crystal, case, functional, remark, barrier to migrate 10 Å from its lowest site [eV]
one excess Cu atom in hydrogenated a-SiN at 20 at.% H, "charge +1, mean over cells", r²SCAN+rVV10 on r²SCAN geometries, not checked against measurements; the glass is a bond-switching model; the guest binds to a flaw of the glass in some cells, 1.45
single Zn impurity atom in fluorosilicate glass (FSG) (SiOF) with 7% F, "charge 0, mean over cells", r²SCAN+rVV10 on r²SCAN geometries, not checked against measurements; the glass is a bond-switching model, 1.05
"yttrium interstitial in hydrogenated SiCN glass, 39 at.% hydrogen", "charge +1, mean over cells", DD-PBE0 on r²SCAN geometries, not checked against measurements; the glass is a bond-switching model; a lower path may be missing, 3.82
"excess Co atom dissolved in methylated organosilicate (SiCOH), one –CH3 per Si", "charge 0, mean over cells", r²SCAN+rVV10 on r²SCAN geometries, not checked against measurements; the glass is a bond-switching model; charge or spin leaves the guest in some cells; an electronic state is unsure; a lower path may be missing; a saddle is unconfirmed, 1.99
Cu interstitial in a-Nb₂O₅, "charge +2, mean over cells", HSE06 on r²SCAN geometries, not checked against measurements; a learned potential made the glass, 1.19
"Ni_i in CDO (SiCOH), CH3/Si = 2/3", "charge +1, mean over cells", DD-PBE0 on r²SCAN geometries, not checked against measurements; the glass is a bond-switching model, 0.98
one excess Zn atom in amorphous Si-rich silicon nitride (SiN) hydrogenated to 13 at.% H, "charge 0, mean over cells", DFT (r2SCAN), not checked against measurements; the glass is a bond-switching model, 2.34
extra Ru atom in porous OSG (SiCOH) with CH3:Si = 2:3, "charge 0, mean over cells", DD-PBE0 on r²SCAN geometries, not checked against measurements; the glass is a bond-switching model; charge or spin leaves the guest in some cells; an electronic state is unsure; a lower path may be missing; a saddle is unconfirmed, 3.67
an extra Mg atom in amorphous Al3O3N, "charge +2, mean over cells", PBEsol on r²SCAN geometries, not checked against measurements; a learned potential made the glass; a lower path may be missing, 2.38
extra sodium atom in amorphous SiOₓ where x = 1.5, "charge +1, mean over cells", HSE06 on r²SCAN geometries, not checked against measurements; the glass is a bond-switching model, 0.43
"gallium interstitial in hydrogenated SiCN glass, 39 at.% hydrogen", "charge 0, mean over cells", PBEsol on r²SCAN geometries, not checked against measurements; the glass is a bond-switching model; a lower path may be missing; charge or spin leaves the guest in some cells, 1.50
Cu interstitial in a-InGaZnO₄, "charge +1, mean over cells", HSE06 on r²SCAN geometries, not checked against measurements; a learned potential made the glass; a lower path may be missing, 1.78
an extra Na atom in amorphous Al3O3N, "charge +1, mean over cells", PBEsol on r²SCAN geometries, not checked against measurements; a learned potential made the glass; a lower path may be missing, 2.69
Na atom added to borophosphosilicate glass (3 B : 2 P : 14 Si), "charge +1, mean over cells", DFT (r2SCAN), not checked against measurements; the glass is a bond-switching model, 1.26
interstitial Ru atom in sp²-bonded a-BN, "charge +1, mean over cells", DFT (r2SCAN), not checked against measurements; the glass is a bond-switching model; an electronic state is unsure; a saddle is unconfirmed, 2.04
Mg interstitial in a-MgSiO₃, "charge +2, mean over cells", DD-PBE0 on r²SCAN geometries, not checked against measurements; a learned potential made the glass, 2.28
one excess Co atom in hydrogenated a-SiN at 20 at.% H, "charge +1, mean over cells", DFT (r2SCAN), not checked against measurements; the glass is a bond-switching model, 1.60
K interstitial in a-TiSi₂O₆, "charge +1, mean over cells", HSE06 on r²SCAN geometries, not checked against measurements; a learned potential made the glass, 1.40
an extra Cu atom in amorphous TeO2, "charge +1, mean over cells", DD-PBE0 on r²SCAN geometries, not checked against measurements; a learned potential made the glass, 0.95
an extra Pb atom in fluorosilicate glass (SiOF) with 7% F, "charge +1, mean over cells", PBEsol on r²SCAN geometries, not checked against measurements; the glass is a bond-switching model, 1.06
extra Cu atom in organosilicate glass (SiCOH) with CH₂ as a quarter of its bridges, "charge 0, mean over cells", HSE06 on r²SCAN geometries, not checked against measurements; the glass is a bond-switching model; a saddle is unconfirmed, 0.88
one excess Ru atom in amorphous Si-rich silicon nitride (SiN) hydrogenated to 13 at.% H, "charge 0, mean over cells", DD-PBE0 on r²SCAN geometries, not checked against measurements; the glass is a bond-switching model, 4.26
Li interstitial in a-Si₂N₂O, "charge +1, mean over cells", HSE06 on r²SCAN geometries, "not checked against measurements; a learned potential made the glass; may be too low, as a lower state was found; the guest binds to a flaw of the glass in some cells", 1.32
extra magnesium atom in amorphous SiOₓ where x = 1.5, "charge 0, mean over cells", HSE06 on r²SCAN geometries, not checked against measurements; the glass is a bond-switching model; charge or spin leaves the guest in some cells; an electronic state is unsure; a lower path may be missing, 2.69
Al interstitial in amorphous SiOCN with an H content of 11%, "charge 0, mean over cells", r²SCAN+rVV10 on r²SCAN geometries, not checked against measurements; the glass is a bond-switching model; a lower path may be missing, 2.88
an extra Na atom in porous organosilicate glass (SiCOH) with two methyl groups to three Si, "charge 0, mean over cells", DD-PBE0 on r²SCAN geometries, not checked against measurements; the glass is a bond-switching model, 0.21
K interstitial in a-MgAl₂O₄, "charge +1, mean over cells", r²SCAN+rVV10 on r²SCAN geometries, not checked against measurements; a learned potential made the glass; a lower path may be missing, 3.66
an extra Cu atom in amorphous Y2O3, "charge 0, mean over cells", r²SCAN+rVV10 on r²SCAN geometries, not checked against measurements; a learned potential made the glass; charge or spin leaves the guest in some cells, 2.68
an extra Mg atom in silicon-rich hydrogenated amorphous silicon nitride (SiN:H) with 13% H, "charge 0, mean over cells", HSE06 on r²SCAN geometries, not checked against measurements; the glass is a bond-switching model; a lower path may be missing, 2.98
Al interstitial in amorphous SiBCN with an H content of 8%, "charge +1, mean over cells", PBEsol on r²SCAN geometries, not checked against measurements; the glass is a bond-switching model; the guest binds to a flaw of the glass in some cells; a lower path may be missing, 4.56
extra aluminum atom in amorphous SiOₓ where x = 1.5, "charge 0, mean over cells", DFT (r2SCAN), not checked against measurements; the glass is a bond-switching model, 2.30
extra zinc atom in amorphous SiOₓ where x = 1.5, "charge 0, mean over cells", HSE06 on r²SCAN geometries, not checked against measurements; the glass is a bond-switching model, 1.39